silicon, Niᵢ–Sn_Si pair, charge +1, spin 1/2, about Cs symmetry, nucleus: Ni with 5 Si at 2.26 to 2.38 Å and 1 Sn at 2.52 Å, part of the defect and with the most spin | DD-PBE0 on HSE06 geometries (remark: transition-metal guests' couplings missed their lab check; sensitive to the k-mesh; much of the isotropic part may be the PAW potential's error; the orbital term is left out, and may be large) | isotropic component of the nickel-61 hyperfine tensor 22.0 MHz
3C-silicon carbide, Ni_Si, 3C polytype, charge 0, spin 1, about Cs symmetry, nucleus: Ni with 4 C at 1.95 to 1.96 Å, part of the defect and with the most spin | HSE06 hybrid DFT (remark: transition-metal guests' couplings missed their lab check; much of the isotropic part may be the PAW potential's error; the orbital term is left out, and may be large) | isotropic component of the nickel-61 hyperfine tensor 35.4 MHz
cubic yttrium oxide, Ni_Y, charge -2, spin 1/2, on the Y site with 6 O at a mean 2.28 Å, about C1 symmetry, nucleus: Ni with 3 O at 2.01 to 2.06 Å, part of the defect and with the most spin | DD-PBE0 on HSE06 geometries (remark: transition-metal guests' couplings missed their lab check; much of the isotropic part may be the PAW potential's error; the orbital term is left out, and may be large) | isotropic component of the nickel-61 hyperfine tensor 154 MHz